First-principles data

Crystal	Symmetry	System	Functional	Result
TaPd	P4/nmm	(100) surface, 8.2 Å film	r²SCAN	DOS near EF (about ±0.2 eV) 1.086 states/eV per atom
Ca₂RuZn₆	P3̄m1	-	HSE06	DOS near EF (about ±0.2 eV) 0.344 states/eV per atom
MoCr	Pm-3m	-	r²SCAN	DOS near EF (about ±0.2 eV) 0.546 states/eV per atom; average Fermi velocity 5.093 10⁵ m/s
Hf₈Sn(100) surface	I4/mmm	18.9 Å thick	HSE06	DOS near EF (about ±0.2 eV) 0.700 states/eV per atom
Bi₂CaSn₂(101̄1) surface	R3̄m	3.9 Å thick	r²SCAN	DOS near EF (about ±0.2 eV) 0.588 states/eV per atom
Heusler Au₂HoIn	-	-	rMS-RPBEl	DOS near EF (about ±0.2 eV) 2.019 states/eV per atom; average Fermi velocity 2.193 10⁵ m/s; spin polarisation near the Fermi level -77.03 %; highest spin magnetic moment among all atomic sites 3.518 μB
Al₂GaLaPd	-	(100)-cut slab, ~9 Å thick ({100} of the parent tetragonal lattice), outermost Al replaced by Tl	BEEF-vdW	DOS near EF (about ±0.2 eV) 0.648 states/eV per atom
Be4B	P4/nmm	(100) surface, 8.3 Å film	HISS	DOS near EF (about ±0.2 eV) 0.143 states/eV per atom
Ag₂SrZn₂(100) surface	P4/nmm	6.7 Å thick	HSE06	DOS near EF (about ±0.2 eV) 0.345 states/eV per atom
InMg₃Zn(100) surface	C2/m	10.0 Å thick	HSE06	DOS near EF (about ±0.2 eV) 0.308 states/eV per atom
B2 AlPt(110) surface	-	4.3 Å thick	vdW-DF-cx	DOS near EF (about ±0.2 eV) 0.592 states/eV per atom
Ru4FeGa5	P4/mmm	(110) surface, 4.2 Å film	r²SCAN	DOS near EF (about ±0.2 eV) 0.669 states/eV per atom; highest spin magnetic moment among all atomic sites 3.069 μB
Sc₃SeSi	P2₁/m	-	HSE12	DOS near EF (about ±0.2 eV) 0.560 states/eV per atom
S₄Sc₅Si(110) surface	I4/m	11.6 Å thick	r²SCAN	DOS near EF (about ±0.2 eV) 0.503 states/eV per atom
AlMnPt(112̄0) surface	P6₃/mmc	6.4 Å thick	r²SCAN	DOS near EF (about ±0.2 eV) 0.492 states/eV per atom; spin polarisation near the Fermi level -29.89 %; highest spin magnetic moment among all atomic sites 4.016 μB
Ag₈ScZn₂	-	(110)-cut slab, ≈8-Å-thick layer with the outermost Ag substituted by Cd, indices in the ordered crystal's lattice basis	HSE06	DOS near EF (about ±0.2 eV) 0.335 states/eV per atom